DFT results

A free-standing 0.44 nm thick (110) film of Au in Fm-3m (3 atomic layers) was studied in DFT (r2SCAN), where its DOS at E_F equals 0.320 states/(eV atom).
the coincidence interface of Al3Sc(111) with Ta-terminated WC-type TaN(0001) (1:4 supercell match, relative rotation 0°, with the strain (-1.6% and -1.6%) applied to TaN) was studied in DFT-PBEsol (remark: the same calculation in r2SCAN missed its lab check; an idealized interface), where its work of adhesion equals 4.43 J m⁻².
Within rev-vdW-DF2, the reaction Ta(N(CH3)2)5* → Ta(N(CH3)2)4* + N(CH3)2* on Al-terminated Al3Ta(110) is found to have a Ta-N bond length in the transition state (breaking bond) of 3.03 angstrom, a modulus of the imaginary harmonic frequency of the transition structure on a rigid slab of 63 1/cm, a Q_ads^TS (Bader, net) of -1.43 e and a ΔE_ZPE‡ for the forward reaction of 0.12 eV.
rock salt AlN with Ca on 16.7% of the cation sites and Ta on 8.33% of the cation sites (stress-free, one quasi-random Al36Ca8Ta4N48 cell) was studied in r2SCAN+rVV10, where its average Bader charge of Al equals 2.52 e, its average Bader charge of Ta equals 2.62 e, its average Bader charge of Ca equals 1.40 e and its average Bader charge of N equals -2.34 e.
Within DFT-PBEsol, SrTiO₃ crystallized in a perovskite lattice ((110) film at +1% biaxial strain, space group Cc, pseudocubic axes a ≤ b, single domain at 0 K and fixed strain) (remark: the same calculation in r2SCAN+rVV10 missed its lab check; seems to include a switch that may be irreversible; the cell is polar, so this may be a frozen ferroelectric's response; omits the quantum motion that keeps real SrTiO3 non-polar) is found to have a cross-plane relative permittivity ε_r from the D–E chord between ±1 MV/cm of 286, an induced out-of-plane polarisation at a field of 1 MV/cm, in the stiffer sense of 10.55 μC/cm2 and an energy-storage density W at 1 MV/cm normal to the film in the stiffer sense of 4.40 J/cm³.
Bi substituting for Te (BiTe) in alpha-MoTe₂ (using elemental reference phases for the atomic chemical potentials) was studied in hybrid DFT (HSE06) (remark: not checked against measurements), where its formation energy with the Fermi level at midgap equals 1.23 eV, its favoured charge state with the Fermi energy at the middle of the band gap equals -1 e, its formation energy (charge 0, Fermi level at VBM) equals 1.67 eV and its formation energy (charge -1, Fermi level at VBM) equals 1.83 eV.
Within r2SCAN+rVV10//rev-vdW-DF2, the elementary step CH₂CHCH₂O* + O* → CH₂CHCHO* + OH* on Rh(111) (remark: the same calculation in rev-vdW-DF2 missed its lab check; the slab's lower magnetic state isn't used) is found to have a barrier height from the separately adsorbed reactants of 1.22 eV.
Within rev-vdW-DF2, Hf(OiPr)4 adsorbed on bare Cu(111) (adsorbed without dissociation, 0.67/nm²) is found to have a shortest interfacial Hf-Cu bond, adsorbate Hf to substrate Cu of 3.26 angstrom.